DFT results

Within r2SCAN, a (010) slab of ScBiS2 (C2/c) (film 3.6 angstroms in thickness) (remark: doubtful) is found to have a density of states N(E) averaged over approximately EF ± 0.4 eV of 0.336 states/eV per atom.
Copper incorporated on the nickel sublattice (site 1 of 3) in IrCo10Ni3 (P3m1) (doped with 11.1% copper) was studied in PBEsol, where its density of states N(E) averaged over approximately EF ± 0.4 eV equals 1.067 states/eV per atom, its near-EF spin polarization equals -46.08 %, its net spin magnetic moment per cell equals 53.9 μ_B and its maximum spin magnetic moment on a single atom equals 1.755 μ_B.
A neutral bismuth vacancy defect (5-fold site) in Hf2GaBi3 (P-4m2) (24 atoms/cell) was studied in HSE06, where its density of states N(E) averaged over approximately EF ± 0.4 eV equals 0.385 states/eV per atom.
Within r2SCAN, Mo substituting for Fe in Heusler FeCo2Ge (Fm-3m) (1 in 8) is found to have a density of states N(E) averaged over approximately EF ± 0.4 eV of 0.243 states/eV per atom, a near-EF spin polarization of 23.54 %, a net spin magnetic moment per cell of 46 μ_B and a maximum spin magnetic moment on a single atom of 3.113 μ_B.